DFT results

the third intermediate in the aqueous cleavage of the Si-N bond of Si(NH2)F2-NHSiH3 (a cluster model of silicon nitride) by HF with H3O⁺, 3 further explicit waters, etchant at 1 mol/L, its parts already together, associative path; at this point: adduct by B3LYP-D4/C-PCM => silicon–nitrogen separation along the bond to the leaving group 1.928 Å, Si–O distance to the incoming group 1.629 Å, angle θ between the newly formed bond and the bond to the leaving group (LG) 89 °
first transition state in the aqueous cleavage of the Si-N bond of SiH3-NHSiH3 (a cluster model of hydrogen-rich nitride or polysilazane) by OH⁻, 3 further explicit waters, etchant at 1 mol/L, associative path; at this point: Si-O forms by B3LYP-D4/C-PCM => silicon–nitrogen separation along the bond to the leaving group 1.730 Å, magnitude of the imaginary wavenumber 78 cm^-1, Si···O distance for the bond being formed 2.683 Å, angle between the incoming and leaving groups at the reaction center 77 °
second reaction intermediate for cleavage of the Si–N bond in Si(NH2)(OH)2-NH2 (silicon nitride cluster model) by HF2⁻ in aqueous solution, 3 further explicit waters, etchant at 1 mol/L, associative path; at this point: adduct by B3LYP-D4/C-PCM => silicon–nitrogen separation along the bond to the leaving group 1.989 Å, Si–F distance to the incoming group 1.731 Å, angle θ between the newly formed bond and the bond to the leaving group (LG) 177 °
first transition state of Si-N bond breaking in the wet etching of SiBN by aqueous OH⁻ (cluster model Si(NH2)3-NHBH2), 3 further explicit waters, etchant at 1 mol/L, associative path; at this point: Si-O forms and H transfer by B3LYP-D4/C-PCM => silicon–nitrogen separation along the bond to the leaving group 1.806 Å, magnitude of the imaginary wavenumber 155 cm^-1, Si···O distance for the bond being formed 2.280 Å, angle between the incoming and leaving groups at the reaction center 178 °
the fifth transition state in the aqueous cleavage of the Si-N bond of Si(NH2)2F-N(SiH3)2 (a cluster model of silicon nitride) by water (helped by H3PO4), 3 further explicit waters, etchant at 1 mol/L, associative path; at this point: H transfer by B3LYP-D4/C-PCM => silicon–nitrogen separation along the bond to the leaving group 1.819 Å, magnitude of the imaginary wavenumber 399 cm^-1
fourth transition state in the aqueous cleavage of the Si-N bond of SiF3-N(SiH3)2 (a cluster model of silicon nitride) by HF with H3PO4, 3 further explicit waters, etchant at 1 mol/L, its parts already together, associative path; at this point: Si-N breaks by B3LYP-D4/C-PCM => silicon–nitrogen separation along the bond to the leaving group 3.284 Å, magnitude of the imaginary wavenumber 42 cm^-1
TS2 for cleavage of the Si–N bond of Si(NH2)3–NHSiH3 (silicon nitride cluster model) by aqueous HCl, 3 further explicit waters, etchant at 1 mol/L, its parts already together, associative path; at this point: Si-N breaks by B3LYP-D4/C-PCM => silicon–nitrogen separation along the bond to the leaving group 2.789 Å, magnitude of the imaginary wavenumber 56 cm^-1
fifth intermediate in the aqueous cleavage of the Si-N bond of Si(NH2)2-NH in the ring Si(NH2)2NH(SiH2NH)2 (a cluster model of silicon nitride) by acid hydrolysis with H3O⁺, 3 further explicit waters, etchant at 1 mol/L, associative path; at this point: adduct by B3LYP-D4/C-PCM => silicon–nitrogen separation along the bond to the leaving group 1.880 Å, Si–O distance to the incoming group 1.583 Å, angle θ between the newly formed bond and the bond to the leaving group (LG) 120 °
the first intermediate in the aqueous cleavage of the Si-N bond of Si(NH2)(OH)2-NHSiH3 (a cluster model of silicon nitride) by water, 3 further explicit waters, in pure water, associative path; at this point: adduct by B3LYP-D4/C-PCM => silicon–nitrogen separation along the bond to the leaving group 1.737 Å
the third intermediate in the aqueous cleavage of the Si-N bond of Si(NH2)3-NHSiH3 (a cluster model of silicon nitride) by HF, 3 further explicit waters, etchant at 1 mol/L, associative path; at this point: adduct by B3LYP-D4/C-PCM => silicon–nitrogen separation along the bond to the leaving group 2.078 Å, Si–F distance to the incoming group 1.714 Å, angle θ between the newly formed bond and the bond to the leaving group (LG) 179 °
transition state of the gas-phase reaction Si(CH3)3(N(CH3)2) + Si(NH2)4 → Si(CH3)3(NH2) + Si(NH2)3(N(CH3)2), singlet path, step 2 of 2; second reactant: a molecular model of an amino group; surface modeled: silicon nitride by ωB97X-D3(BJ) => Si–N bond length (longer bond formed by the reaction) 1.97 Å, Si–N bond order (Mayer) for the longer of the bonds formed in the reaction 0.73
the fourth transition state in the aqueous cleavage of the Si-N bond of SiF3-NHSiH3 (a cluster model of silicon nitride) by OH⁻ with N(CH3)4⁺, 3 further explicit waters, etchant at 1 mol/L, its parts already together, associative path; at this point: Si-N breaks by B3LYP-D4/C-PCM => silicon–nitrogen separation along the bond to the leaving group 2.285 Å, magnitude of the imaginary wavenumber 175 cm^-1
third transition state in the aqueous cleavage of the Si-N bond of Si(NH2)3-N(SiH3)2 (a cluster model of silicon nitride) by water, 3 further explicit waters, in pure water, associative path; at this point: Si-N breaks by B3LYP-D4/C-PCM => silicon–nitrogen separation along the bond to the leaving group 2.503 Å, magnitude of the imaginary wavenumber 148 cm^-1
TS2 for cleavage of the Si–N bond of Si(OH)3–NH2 (silicon nitride cluster model) by aqueous HCl, 3 further explicit waters, etchant at 1 mol/L, its parts already together, associative path; at this point: Si-N breaks by B3LYP-D4/C-PCM => silicon–nitrogen separation along the bond to the leaving group 2.608 Å, magnitude of the imaginary wavenumber 131 cm^-1
the fourth intermediate in the aqueous cleavage of the Si-N bond of Si(NH2)2F-NHSiH3 (a cluster model of silicon nitride) by HF with H3PO4, 3 further explicit waters, etchant at 1 mol/L, its parts already together, associative path; at this point: adduct by B3LYP-D4/C-PCM => silicon–nitrogen separation along the bond to the leaving group 1.930 Å, Si–O distance to the incoming group 1.747 Å, angle θ between the newly formed bond and the bond to the leaving group (LG) 88 °
the third intermediate in the aqueous cleavage of the Si-N bond of Si(NH2)3-N(SiH3)2 (a cluster model of silicon nitride) by H3PO4, 3 further explicit waters, etchant at 1 mol/L, associative path; at this point: adduct by B3LYP-D4/C-PCM => silicon–nitrogen separation along the bond to the leaving group 1.726 Å, Si–O distance to the incoming group 1.634 Å, angle θ between the newly formed bond and the bond to the leaving group (LG) 117 °
second transition state in the aqueous cleavage of the Si-N bond of Si(NHSiH3)3-NH2 (a cluster model of silicon nitride) by water (helped by ethylenediamine), 3 further explicit waters, etchant at 1 mol/L, associative path; at this point: H transfer by B3LYP-D4/C-PCM => silicon–nitrogen separation along the bond to the leaving group 1.923 Å, magnitude of the imaginary wavenumber 1015 cm^-1
second transition state in the aqueous cleavage of the Si-N bond of Si(NH2)3-NH2 (a cluster model of silicon nitride) by acetic acid, 3 further explicit waters, etchant at 1 mol/L, associative path; at this point: Si-N breaks by B3LYP-D4/C-PCM => silicon–nitrogen separation along the bond to the leaving group 2.738 Å, magnitude of the imaginary wavenumber 76 cm^-1
first intermediate in the aqueous cleavage of the Si-N bond of Si(NH2)2(OH)-NHSiH3 (a cluster model of silicon nitride) by water (helped by F⁻), 3 further explicit waters, etchant at 1 mol/L, associative path; at this point: adduct by B3LYP-D4/C-PCM => silicon–nitrogen separation along the bond to the leaving group 1.747 Å
the first intermediate in the aqueous cleavage of the Si-N bond of Si(NH2)2F-NHSiH3 (a cluster model of silicon nitride) by H3PO4 with H3O⁺, 3 further explicit waters, etchant at 1 mol/L, its parts already together, associative path; at this point: adduct by B3LYP-D4/C-PCM => silicon–nitrogen separation along the bond to the leaving group 1.714 Å, Si–O distance to the incoming group 1.853 Å, angle θ between the newly formed bond and the bond to the leaving group (LG) 89 °
third intermediate in the aqueous cleavage of the Si-N bond of Si(NH2)3-NHSi(OH)3 (a cluster model of silicon nitride) by HF with H3O⁺, 3 further explicit waters, etchant at 1 mol/L, its parts already together, associative path; at this point: adduct by B3LYP-D4/C-PCM => silicon–nitrogen separation along the bond to the leaving group 1.761 Å
third transition state for Si–N bond cleavage by aqueous OH⁻ in the silicon nitride cluster model Si(NH2)2F-NH2, 3 further explicit waters, etchant at 1 mol/L, associative path; at this point: H transfer by B3LYP-D4/C-PCM => silicon–nitrogen separation along the bond to the leaving group 1.731 Å, magnitude of the imaginary wavenumber 542 cm^-1
transition state of the gas-phase reaction Ru(cyclo[CHCHCHCHN])(EtCp) + SiH(NH2)3 → RuH(EtCp) + Si(NH2)3(cyclo[NCHCHCHCH]), singlet path; second reactant: a molecular model of a hydride on nitride; surface modeled: silicon nitride by ωB97X-D3(BJ) (remark: another of the model's groups binds in the highest saddle, which may lie too low) => incipient Si–N bond distance 1.93 Å, Mayer bond order of the forming Si-N bond 0.71
intermediate INT1 of aqueous-phase Si–N bond scission by OH⁻ in the Si3N4 model cluster Si(NH2)2(OH)-NHSiH3, 3 further explicit waters, etchant at 1 mol/L, associative path; at this point: adduct by B3LYP-D4/C-PCM => silicon–nitrogen separation along the bond to the leaving group 1.763 Å
the second intermediate in the aqueous cleavage of the Si-N bond of Si(NH2)3-N(CH3)SiH3 (a cluster model of SiCN) by water (helped by H3PO4), 3 further explicit waters, etchant at 1 mol/L, associative path; at this point: adduct by B3LYP-D4/C-PCM => silicon–nitrogen separation along the bond to the leaving group 1.737 Å, Si–O distance to the incoming group 1.668 Å, angle θ between the newly formed bond and the bond to the leaving group (LG) 112 °
gaseous Si(NHMe)⁺, singlet, cation of: (methylamido)silicon by ωB97X-D3(BJ) => r(Si-N) 1.642 Å
the fourth transition state in the aqueous cleavage of the Si-N bond of Si(NH2)3-N(CH3)SiH3 (a cluster model of SiCN) by HF2⁻, 3 further explicit waters, etchant at 1 mol/L, associative path; at this point: Si-N breaks by B3LYP-D4/C-PCM => silicon–nitrogen separation along the bond to the leaving group 2.560 Å, magnitude of the imaginary wavenumber 73 cm^-1
intermediate (INT) along the aqueous-phase pathway for Si–N bond breaking by the OH⁻ anion in the Si(CH3)3-NHSiH3 cluster model of SiCN, 3 further explicit waters, etchant at 1 mol/L, associative path; at this point: adduct by B3LYP-D4/C-PCM => silicon–nitrogen separation along the bond to the leaving group 1.926 Å, Si–O distance to the incoming group 2.037 Å, angle θ between the newly formed bond and the bond to the leaving group (LG) 176 °
second intermediate in the aqueous cleavage of the Si-N bond of Si(NH2)3-N(CH3)SiH3 (a cluster model of SiCN) by acid hydrolysis with H3O⁺, 3 further explicit waters, etchant at 1 mol/L, associative path; at this point: adduct by B3LYP-D4/C-PCM => silicon–nitrogen separation along the bond to the leaving group 1.758 Å, Si–O distance to the incoming group 1.809 Å, angle θ between the newly formed bond and the bond to the leaving group (LG) 96 °
third transition state for Si–N bond cleavage by aqueous H2PO4⁻ in the silicon nitride cluster model Si(NHSiH3)2F-NHSiH3, 3 further explicit waters, etchant at 1 mol/L, associative path; at this point: Si-N breaks by B3LYP-D4/C-PCM => silicon–nitrogen separation along the bond to the leaving group 2.805 Å, magnitude of the imaginary wavenumber 55 cm^-1
the third intermediate in the aqueous cleavage of the Si-N bond of SiF3-NHSiH3 (a cluster model of silicon nitride) by water (helped by acetic acid), 3 further explicit waters, etchant at 1 mol/L, associative path; at this point: adduct by B3LYP-D4/C-PCM => silicon–nitrogen separation along the bond to the leaving group 1.956 Å, Si–O distance to the incoming group 1.643 Å, angle θ between the newly formed bond and the bond to the leaving group (LG) 88 °
third transition state in the aqueous cleavage of the Si-N bond of Si(CH3)(OH)2-NHSiH3 (a cluster model of SiCN) by F⁻, 3 further explicit waters, etchant at 1 mol/L, associative path; at this point: Si-N breaks and H transfer by B3LYP-D4/C-PCM => silicon–nitrogen separation along the bond to the leaving group 2.392 Å, magnitude of the imaginary wavenumber 141 cm^-1